crystal; symmetry; case; method; result; measured
KH₂PO₃S; Cm, No. 8; at 300 kelvin; r²SCAN; "κ_ph ∥ a 1.4 W m-1 K-1; κ_lat (b axis) 1.8 W m-1 K-1; lattice part of the thermal conductivity along c 0.94 W m-1 K-1"; -
hexagonal CdSe; -; -; r²SCAN; 300 K energy gap at the r²SCAN+rVV10 level 0.94 eV; band gap = 1.74 eV (300 K)
sodalite-type Li₄Be₃(AsO₄)₃Cl; -; at 300 kelvin; r²SCAN; "median mean free path Λ of thermal energy carriers 140 nm; thermal-conductivity-weighted median phonon group velocity 3.3 km/s; median lifetime of heat-carrying phonons 36 ps"; -
BaTiTeO₆; P-31c, No. 163; at 300 kelvin; r²SCAN; "κ_ph ∥ a 5.5 W m-1 K-1; κ_lat (b axis) 5.5 W m-1 K-1; lattice part of the thermal conductivity along c 3.3 W m-1 K-1"; -
CaAl₂O₄; P2₁/m, No. 11; free carriers (electrons); HSE06 + SOC; "Seebeck coefficient at 900 K and a carrier concentration of 1e+18 cm⁻³ -742 μV/K; Seebeck coefficient at 900 K and a carrier concentration of 1e+19 cm⁻³ -544 μV/K; Seebeck coefficient at 900 K and a carrier concentration of 1e+20 cm⁻³ -348 μV/K; Seebeck coefficient at 900 K and a carrier concentration of 1e+21 cm⁻³ -161 μV/K"; -
celsian-type BaAl₂Ge₂O₈; -; -; r²SCAN; "dimensionless Fröhlich coupling strength for electrons 3.04; conduction-band polaron binding energy 144 meV; e⁻ polaron eff. mass 0.85 m0; mean longitudinal optical phonon energy 45 meV"; -
MnHfO₃; R-3, No. 148; -; r2SCAN+U and HSE06; highest LO frequency of the IR-active modes 677 cm^-1; -
TiAl3-type NbGa₃; -; valence-band holes; HSE06 + SOC; "(S²σ/τ)_max at T = 300 K 3.4 ×10¹⁰ W/(m K² s); (S²σ/τ)_max at T = 600 K 6.5 ×10¹⁰ W/(m K² s); (S²σ/τ)_max at T = 900 K 9.1 ×10¹⁰ W/(m K² s)"; -
LiCaBi; Pnma, No. 62; at 600 kelvin; r2SCAN+rVV10; "50% thermal conductivity accumulation frequency at 100 nm grain size 43 cm^-1; 90% thermal conductivity accumulation frequency at 100 nm grain size 76 cm^-1"; -
BaSi7N10; Pc; -; r²SCAN; "1D u_rms(Ba) at 0 K 0.043 angstrom; 1D u_rms(Si) at 0 K 0.038 angstrom; 1D u_rms(N) at 0 K 0.051 angstrom"; -
AgCu(BF₄)₂; P-3m1, No. 164; free carriers (electrons); HSE06 + SOC; "Seebeck coefficient at 300 K and a carrier concentration of 1e+18 cm⁻³ -443 μV/K; Seebeck coefficient at 300 K and a carrier concentration of 1e+19 cm⁻³ -250 μV/K; Seebeck coefficient at 300 K and a carrier concentration of 1e+20 cm⁻³ -90 μV/K; Seebeck coefficient at 300 K and a carrier concentration of 1e+21 cm⁻³ -21 μV/K"; -
Ca₂MgFe(CO₃)₄; P-1, No. 2; -; r2SCAN+U and HSE06; "electronic part of the relative permittivity (ε_el) 2.71; ionic dielectric constant ε_ion 5.08; refractive index (RI) 1.65; linear birefringence 0.184; sub-gap reflectivity R 0.060; α_e 18.8 Å³ per formula unit"; -
Ba3WO6; R-3; at 300 K; r²SCAN; "phonon thermal conductivity (κ_ph) 2.7 W m-1 K-1; phonon thermal conductivity of the isotopically pure crystal 2.7 W m-1 K-1; κ_lat (grain size 100 nm) 1.9 W m-1 K-1; thermal diffusivity of the lattice 1.5 mm²/s; C_V/V 1.87 MJ/(m³ K); mode-heat-capacity-weighted average anharmonic linewidth as a percentage of frequency 3.1"; -
alpha-PbO2-type ZnF₂; -; -; r²SCAN; total (electronic + ionic) dielectric constant 8; -
Lu₃(SeO₃)₄F; P6₃, No. 173; at 600 kelvin; r²SCAN; "κ_ph ∥ a 0.69 W m-1 K-1; κ_lat (b axis) 0.69 W m-1 K-1; lattice part of the thermal conductivity along c 1.1 W m-1 K-1"; -
alpha-GaO(OH); Pnma, No. 62; -; r²SCAN; "1D u_rms(Ga) at 0 K 0.036 angstrom; 1D u_rms(O) at 0 K 0.052 angstrom; 1D u_rms(H) at 0 K 0.119 angstrom"; -